Computed values

PET-OMat-S (machine-learned potential) gives Ca<sub>2</sub>Fe<sub>3</sub>CoSi<sub>4</sub> [C222, No. 21] a G<sub>H</sub> of 66.67 GPa, a polycrystalline Young's modulus (Hill) of 163.8 GPa, a frequency of the highest optical mode at Γ in the computed cell of 402.0 cm⁻¹, a formation energy referenced to the I4/mmm phases of CaFe<sub>2</sub>Si<sub>2</sub> and CaCo<sub>2</sub>Si<sub>2</sub> of -5.092 meV atom⁻¹, a Poisson's ratio (Hill) of 0.228 and a polycrystalline P-wave velocity of 6.458 km s⁻¹.
SevenNet-0 (machine-learned potential) gives Ba<sub>2</sub>CdSb<sub>2</sub> [Cmc2<sub>1</sub>, No. 36] a G<sub>H</sub> of 9.28 GPa, a polycrystalline Young's modulus (Hill) of 24.80 GPa, a Poisson's ratio (Hill) of 0.336, a polycrystalline P-wave velocity of 2.668 km s⁻¹, a transverse elastic wave velocity in the polycrystal of 1.327 km s⁻¹ and a Debye temperature (elastic) of 129.9 K.
PET-OMat-S (machine-learned potential) predicts that Mg<sub>3</sub>Be<sub>2</sub>CdTe<sub>6</sub> [Cm, No. 8] has a G<sub>H</sub> of 16.39 GPa, a polycrystalline Young's modulus (Hill) of 43.13 GPa, a frequency of the highest optical mode at Γ in the computed cell of 421.9 cm⁻¹, a formation energy referenced to the P31m phases of Be<sub>5</sub>CdTe<sub>6</sub> and Mg<sub>5</sub>CdTe<sub>6</sub> of 40.40 meV atom⁻¹, a Poisson's ratio (Hill) of 0.316 and a polycrystalline P-wave velocity of 3.720 km s⁻¹.
PET-OMat-S (machine-learned potential) predicts that CuAgMnSnSe4 [I-4] has a G<sub>H</sub> of 15.72 GPa, a polycrystalline Young's modulus (Hill) of 42.68 GPa, a second-order elastic constant C<sub>11</sub> of 62.60 GPa, a second-order elastic constant C<sub>12</sub> of 46.15 GPa, a second-order elastic constant C<sub>13</sub> of 42.36 GPa and a second-order elastic constant C<sub>33</sub> of 61.79 GPa.
MACE-MPA-0 (machine-learned potential) predicts that RhCuAl3 [I4mm] has a G<sub>H</sub> of 17.03 GPa, a polycrystalline Young's modulus (Hill) of 48.60 GPa, a second-order elastic constant C<sub>11</sub> of 188.0 GPa, a second-order elastic constant C<sub>12</sub> of 89.08 GPa, a second-order elastic constant C<sub>13</sub> of 94.58 GPa and a second-order elastic constant C<sub>33</sub> of 112.0 GPa.
SevenNet-0+D3(BJ) (machine-learned potential) predicts that calcium gallate [P2<sub>1</sub>, No. 4] has a G<sub>H</sub> of 34.54 GPa, a polycrystalline Young's modulus (Hill) of 85.13 GPa, a Poisson's ratio (Hill) of 0.232, a polycrystalline P-wave velocity of 4.832 km s⁻¹, a transverse elastic wave velocity in the polycrystal of 2.853 km s⁻¹ and a Debye temperature (elastic) of 394.1 K.
PBEsol predicts that GaBP<sub>2</sub> [P-4m2, No. 115] has a G<sub>H</sub> of 83.78 GPa, a polycrystalline Young's modulus (Hill) of 203.1 GPa, a second-order elastic constant C<sub>11</sub> of 235.2 GPa, a second-order elastic constant C<sub>12</sub> of 35.05 GPa and a second-order elastic constant C<sub>13</sub> of 72.95 GPa.
Stillinger-Weber (force field) predicts that Cd<sub>2</sub>Hg<sub>4</sub>Te<sub>3</sub>SSe<sub>2</sub> [P1, No. 1] has a G<sub>H</sub> of 19.36 GPa, a polycrystalline Young's modulus (Hill) of 51.25 GPa, a frequency of the highest optical mode at Γ in the computed cell of 330.1 cm⁻¹, a formation energy referenced to the Cmc21 phases of CdHg<sub>2</sub>S<sub>2</sub>Se and CdHg<sub>2</sub>Te<sub>2</sub>Se of 7.032 meV atom⁻¹, a Poisson's ratio (Hill) of 0.324 and a polycrystalline P-wave velocity of 3.180 km s⁻¹.
PET-OMAD-S (machine-learned potential) gives scheelite-type ScVO4 [I41/a] a G<sub>H</sub> of 46.86 GPa, a polycrystalline Young's modulus (Hill) of 128.6 GPa, a second-order elastic constant C<sub>11</sub> of 294.2 GPa, a second-order elastic constant C<sub>12</sub> of 139.7 GPa, a second-order elastic constant C<sub>13</sub> of 107.1 GPa and a second-order elastic constant C<sub>33</sub> of 234.4 GPa.
HSE06 predicts that Ni<sub>2</sub>PdO<sub>4</sub> [Cmmm, No. 65] (remark: not the ground state) has a G<sub>H</sub> of 73.24 GPa, a polycrystalline Young's modulus (Hill) of 188.1 GPa, a frequency of the highest optical mode at Γ in the computed cell of 633.6 cm⁻¹, a largest atomic spin magnetic moment of 1.777 Bohr magnetons, a Poisson's ratio (Hill) of 0.284 and a polycrystalline P-wave velocity of 6.178 km s⁻¹.
PBEsol predicts that In<sub>3</sub>AlP<sub>3</sub>Sb [R3m, No. 160] has a G<sub>H</sub> of 27.19 GPa, a polycrystalline Young's modulus (Hill) of 70.99 GPa, a second-order elastic constant C<sub>11</sub> of 98.19 GPa, a second-order elastic constant C<sub>12</sub> of 43.87 GPa, a second-order elastic constant C<sub>13</sub> of 36.47 GPa and a second-order elastic constant C<sub>33</sub> of 117.2 GPa.
PET-OMat-S (machine-learned potential) gives IrCu<sub>2</sub>Al<sub>3</sub> [Cmmm, No. 65] a G<sub>H</sub> of 51.29 GPa, a polycrystalline Young's modulus (Hill) of 137.9 GPa, a Poisson's ratio (Hill) of 0.344, a polycrystalline P-wave velocity of 5.121 km s⁻¹, a transverse elastic wave velocity in the polycrystal of 2.494 km s⁻¹ and a Debye temperature (elastic) of 350.9 K.